Simulation summary

At the HSE06 level, a neutral tungsten-on-manganese antisite ($\mathrm{W_{Mn}}$) (site 4 of 4) in W$_3$MoMn$_8$ (space group P3m1) (36-site supercell) shows an electronic density of states near the Fermi level (within about 0.4 eV) of 0.828 states/eV per atom.

According to DD-RSH-CAM, a neutral Ga vacancy (site 4 of 4) in InGa4Al3N8 (space group Pm) (64-atom cell) has a theoretical largest eigenvalue gap in the neighborhood of the Fermi level of 2.425 eV, a theoretical energy separation between the highest filled and lowest empty states of 2.425 eV, a cell spin magnetic moment of 3 Bohr magnetons and a largest on-site spin moment of 0.619 Bohr magnetons.

According to r2SCAN, a neutral Pd vacancy (next to 8 Pd and 6 Sn) in Mn2Pd7Sn3 (space group I4/mmm) (24-atom cell) has an average outward displacement of the defect's nearest neighbors of -0.026 Å and a maximum host-atom displacement of 0.051 Å.

At the HSE06+D3(BJ) level, a freestanding sheet of HfZrS$_2$Se$_2$ (space group Pm) (2 layers thick) (remark: doubtful) shows an effective mass of electrons of 0.45 m_e.

At the LDA level, substitutional lead on the vanadium site ($\mathrm{Pb_{V}}$) in ZrTi$_3$V$_2$C$_6$ (space group C2/m) (sublattice concentration 1/6) shows an electronic density of states near the Fermi level (within about 0.4 eV) of 0.335 states/eV per atom.

According to mBEEF, the (11-20) surface of CaZnSbH (space group R3m) (8.6 Å film) (remark: doubtful: it includes the strain energy of another functional's geometry) has a surface energy of 0.48 J m⁻².

At the PBEsol level, HfTa$_2$NbN$_4$ (space group P3m1) shows a ΔH$_f$ of -1.41 eV atom⁻¹.

According to vdW-DF3-opt2, a neutral indium vacancy ($\mathrm{V_{In}}$) in Sr$_5$Ag$_2$In (space group Fmmm) (32-site supercell) has an electronic density of states near the Fermi level (within about 0.4 eV) of 0.824 states/eV per atom.

According to r2SCAN, substitutional arsenic on the selenium site ($\mathrm{As_{Se}}$) (next to 4 Zn) in HgZn$_2$SSe$_2$ (space group Imm2) (sublattice concentration 1/10) has a unit-cell edge length a of 3.997 Å, a b-axis lattice constant of 4.067 Å, a c lattice constant of 17.46 Å, an average bond length at the dopant site (4 nearest neighbors) of 2.393 Å and a volume change per atom of -0.160 %.

According to LDA, a (10-10) film of MgZn2O3 (about 10 Å thick ({211} on the underlying cubic axes), with Sn for the outermost Zn) has an IP of 5.59 eV.

At the r2SCAN level, a (110) slab of ZrRuRhGa (space group F$\bar{4}$3m) (thickness t = 8.8 Å) shows a vacuum work function of 4.14 eV.

At the r2SCAN+D3(BJ) level, the (001) surface of SrAgBi (space group P4/nmm) (15.0 Å film) shows a vacuum work function of 2.41 eV.

At the PBEsol level, a (100) slab of AgCuF$_3$ (space group Pnma) (thickness t = 5.5 Å) shows a surface energy of 0.25 J m⁻².

At the DD-r2SCANH level, Nb substituting for Re in SrReO3 (space group C2/m) (1 in 6) shows a theoretical largest eigenvalue gap in the neighborhood of the Fermi level of 2.693 eV, a theoretical energy separation between the highest filled and lowest empty states of 2.693 eV, a cell spin magnetic moment of 2 Bohr magnetons and a largest on-site spin moment of 0.750 Bohr magnetons.

At the r2SCAN level, the (10-10) surface of Mg3Y3Rh2Zn (space group P-62m) (12.8 Å film) shows a vacuum work function of 3.08 eV.

At the PET-OMAD-S+D3(BJ) (machine-learned potential) level, La$_8$P$_8$Se$_7$S (space group Pm) shows a G$_{VRH}$ of 24.92 GPa, a VRH-averaged elastic modulus E of 64.76 GPa, a highest zone-center phonon frequency of the computed cell of 406.1 1/cm, a mixing energy relative to LaPS and LaPSe in the Pnma structure of 5.245 meV atom⁻¹, a ν$_H$ of 0.300 and a longitudinal acoustic velocity (polycrystalline average) of 3.869 km/s.

According to mTASK, Nb substituting for Zn in zinc-blende ZnSe (space group F-43m) (1 in 16) has a cell spin magnetic moment of 3 Bohr magnetons and a largest on-site spin moment of 2.134 Bohr magnetons.

According to r2SCAN, a sheet of Ni2AsSe2 (space group P63/mmc) (1 layer) (remark: doubtful: it includes the strain energy of another functional's geometry) has a ΔH$_f$ of -0.31 eV atom⁻¹.

According to r2SCAN, a (001) slab of Ti$_3$MoIr (space group Cmcm) (thickness t = 8.8 Å) has an average nearest-neighbor distance of 2.582 Å, a vertical distance between the film's topmost and bottommost nuclei of 6.581 Å and a shortest interatomic distance d$_{min}$ of 2.523 Å.

According to HSE06, a neutral arsenic vacancy ($\mathrm{V_{As}}$) (8-fold site) in Ti$_2$SiAs$_3$ (space group P$\bar{4}$m2) (relative to the pure elements, supercell of 48 atoms) (remark: doubtful: it includes the strain energy of another functional's geometry) has an energy of formation of 1.70 eV.

At the HSE06 level, substitutional mercury on the copper site ($\mathrm{Hg_{Cu}}$) in SrYCuSeTe$_2$ (space group Cmcm) (sublattice concentration 1/6) shows a theoretical largest eigenvalue gap in the neighborhood of the Fermi level of 0.847 eV and a theoretical energy separation between the highest filled and lowest empty states of 0.000 eV.

According to r2SCAN, Ni$_5$Al$_2$Ge (space group C2/m) has a unit-cell edge length a of 5.247 Å, a b-axis lattice constant of 5.248 Å and a c lattice constant of 7.140 Å.

According to HSE06, Zn$_2$SnSe$_4$ (space group P$\bar{4}$2m) has a theoretical band gap of 1.48 eV.

According to r2SCAN, Li2Ba2PSb (space group P-6m2) has an orientationally averaged effective hole mass (harmonic average) of 0.332 m_e.

At the PBEsol level, TbPd2Ge2(100) surface (space group I4/mmm, no. 139) (4.2 Å film) shows a surface energy of 1.32 J m⁻².

According to r2SCAN, a (100) slab of MoRh$_2$Co (space group I4/mmm) (thickness t = 3.8 Å) (remark: doubtful) has a spin polarization near the Fermi level of 9.81 %.

According to PBEsol+D4, Ba$_3$SiS$_5$ (space group P$\bar{4}$3m) has a bulk modulus B of 46 GPa.

At the HSE06 level, a neutral oxygen self-interstitial ($\mathrm{O_{i}}$) in Ba$_2$VPO$_7$ (space group Cm) (33-site supercell) shows a theoretical largest eigenvalue gap in the neighborhood of the Fermi level of 4.670 eV and a theoretical energy separation between the highest filled and lowest empty states of 4.670 eV.

According to PBEsol, a (100) slab of Cd$_2$ZnS$_2$Te (space group Imm2) (thickness t = 4.1 Å) has a theoretical minimum direct energy gap of 1.917 eV.

According to r2SCAN+SOC, a (001) slab of TaPt (space group Pmma) (thickness t = 5.0 Å) has a theoretical band gap of 0.00 eV. Experimentally, bulk TaPt (phase not stated) has a band gap of 0 eV (a metal, no gap).

At the PBEsol level, Co$_5$NiAg$_2$ (space group Cm) shows an electronic density of states near the Fermi level (within about 0.4 eV) of 1.050 states/eV per atom, a spin polarization near the Fermi level of -67.17 % and a largest on-site spin moment of 1.698 Bohr magnetons.

According to r2SCAN, the rubidium potassium vanadium chloride RbK2V3Cl18 (space group Imm2, orthorhombic) (remark: doubtful) has an effective mass of electrons of 1.84 m_e.